crystal & system & theory & remark & thermochemical threshold energy at 0 K [eV] \\
\hline
appearance of O⁺ from gaseous InO2 under electron impact (co-products: InO + 2 e⁻) & - & CCSD(T)//ωB97X-D3(BJ) & not checked against measurements & 15.94 \\
gas-phase dissociative ionization e⁻ + MgEtCl → MgEt + Cl⁺ + 2 e⁻ & - & PBE0-D3(BJ)//ωB97X-D3(BJ) & not checked against measurements & 17.70 \\
OH⁻ + AsO fragmentation channel in DEA to gaseous AsO(OH) & - & CCSD(T)//ωB97X-D3(BJ) & not checked against measurements & 2.16 \\
dissociative electron ionisation of an isolated AlS molecule into Al⁺, neutral S and 2 outgoing electrons & - & PBE0-D3(BJ)//ωB97X-D3(BJ) & not checked against measurements & 10.28 \\
gas-phase dissociative ionization e⁻ + SeMe → Se⁺ + CH3 + 2 e⁻ & - & ωB97M-V//ωB97X-D3(BJ) & not checked against measurements & 12.41 \\
gas-phase ion-pair formation e⁻ + GaMe3(PMe3) → GaMe2(PMe3)⁺ + CH3⁻ + e⁻ & - & B2GP-PLYP-D3(BJ)//ωB97X-D3(BJ) & not checked against measurements & 7.85 \\
gas-phase dissociative electron attachment e⁻ + PMe2(SMe) → PMe2 + SMe⁻ & - & r2SCAN-D4//ωB97X-D3(BJ) & not checked against measurements & 1.00 \\
appearance of H⁺ from gaseous BH(AsH3) under electron impact (co-products: B(AsH3) + 2 e⁻) & - & PBE0-D3(BJ)//ωB97X-D3(BJ) & not checked against measurements; a ground state's spin is unsure; a species has a lower, rearranged form; the neutral has a lower form & 17.35 \\
gas-phase dissociative electron attachment e⁻ + GaCl2(SMe) → GaCl2 + SMe⁻ & - & CCSD(T)//ωB97X-D3(BJ) & not checked against measurements & 1.54 \\
gas-phase dissociative electron attachment e⁻ + nBuOH → CH3CH2CH2CHOH⁻ + H & parent molecule: 1-butanol & r2SCAN-D4//ωB97X-D3(BJ) & not checked against measurements & 4.06 \\
the gas-phase dissociative electron attachment e⁻ + AsH(vinyl) → As(vinyl) + H⁻ & - & PBE0-D3(BJ)//ωB97X-D3(BJ) & not checked against measurements & 2.27 \\
appearance of F⁺ from gaseous SiH2F under electron impact (co-products: SiH2 + 2 e⁻) & - & ωB97M-V//ωB97X-D3(BJ) & not checked against measurements & 22.68 \\
dissociative electron attachment to gas-phase Y(NH2)3 producing Y(NH2)2⁻ and NH2 & - & ωB97M-V//ωB97X-D3(BJ) & not checked against measurements & 3.49 \\
the gas-phase ion-pair formation e⁻ + MoCl(NMe2) → Mo(NMe2)⁺ + Cl⁻ + e⁻ & - & r2SCAN-D4//ωB97X-D3(BJ) & not checked against measurements & 7.10 \\
electron-induced heterolytic cleavage RhO(OH)2 → Rh(OH)2⁺ + O⁻ in the gas phase & - & CCSD(T)//ωB97X-D3(BJ) & not checked against measurements; some of this molecule's thresholds have a large triples correction; a ground state's spin is unsure & 11.68 \\
gas-phase ion-pair formation e⁻ + ZnMe(iPr) → ZnMe⁻ + iPr⁺ + e⁻ & - & r2SCAN-D4//ωB97X-D3(BJ) & not checked against measurements & 9.10 \\
gas-phase dissociative electron capture by [Ni(CO)3(py)] producing [Ni(CO)3]⁻ and neutral pyridine & py: pyridine & PBE0-D3(BJ)//ωB97X-D3(BJ) & not checked against measurements; the double hybrid and the other functionals disagree & -0.48 \\
the gas-phase dissociative electron attachment e⁻ + PMe2(OtBu) → PMe2⁻ + OtBu & - & r2SCAN-D4//ωB97X-D3(BJ) & not checked against measurements & 2.92 \\
gas-phase dissociative electron attachment e⁻ + ZnEt(nPr) → ZnEt⁻ + nPr & - & PBE0-D3(BJ)//ωB97X-D3(BJ) & not checked against measurements & 2.00 \\
gas-phase dissociative ionization e⁻ + GeMeBr3 → GeMeBr2⁺ + Br + 2 e⁻ & - & B2GP-PLYP-D3(BJ)//ωB97X-D3(BJ) & not checked against measurements & 10.79 \\
the gas-phase dissociative ionization e⁻ + SiH(NMe2) → SiH⁺ + NMe2 + 2 e⁻ & - & PBE0-D3(BJ)//ωB97X-D3(BJ) & not checked against measurements & 12.02 \\
gas-phase ion-pair formation e⁻ + AlBr3(py) → AlBr3⁻ + pyridine⁺ + e⁻ & py: pyridine & r2SCAN-D4//ωB97X-D3(BJ) & not checked against measurements & 8.88 \\
electron-induced heterolytic cleavage GeCl4(NH3) → GeCl3(NH3)⁺ + Cl⁻ in the gas phase & - & r2SCAN-D4//ωB97X-D3(BJ) & not checked against measurements & 6.31 \\
the gas-phase ion-pair formation e⁻ + InMe2(nPr) → InMe2⁻ + nPr⁺ (rearranged) + e⁻ & - & ωB97M-V//ωB97X-D3(BJ) & not checked against measurements & 8.41 \\
gas-phase dissociative ionization e⁻ + InMePh → InPh⁺ + CH3 + 2 e⁻ & - & ωB97M-V//ωB97X-D3(BJ) & not checked against measurements & 8.44 \\
electron-induced heterolytic cleavage MnOCl → MnO⁺ + Cl⁻ in the gas phase & - & r2SCAN-D4//ωB97X-D3(BJ) & not checked against measurements & 8.92 \\
gas-phase dissociative electron attachment e⁻ + Ta(O)H(OiPr)2 → Ta(O)H(OiPr) + OiPr⁻ & - & B2GP-PLYP-D3(BJ)//ωB97X-D3(BJ) & not checked against measurements & 3.81 \\
the gas-phase ion-pair formation e⁻ + MoCp(allyl)(CO)2 → MoCp(allyl)(CO)⁻ + CO⁺ + e⁻ & - & B2GP-PLYP-D3(BJ)//ωB97X-D3(BJ) & not checked against measurements & 14.96 \\
electron-impact ion-pair formation from gas-phase Ga(O2CH)2 yielding Ga(O2CH)⁺ and O2CH⁻ & - & B2GP-PLYP-D3(BJ)//ωB97X-D3(BJ) & not checked against measurements & 8.19 \\
gas-phase dissociative ionization e⁻ + BH2Ph → BH2⁺ + Ph + 2 e⁻ & - & CCSD(T)//ωB97X-D3(BJ) & not checked against measurements & 13.35 \\
dissociative electron capture by gaseous ZrH3(SH) to give ZrH2(SH) + H⁻ & - & r2SCAN-D4//ωB97X-D3(BJ) & not checked against measurements & 2.28 \\
PtCl⁻ + CO⁺ ion-pair channel of gas-phase PtCl(CO) under electron impact & - & r2SCAN-D4//ωB97X-D3(BJ) & not checked against measurements & 14.56 \\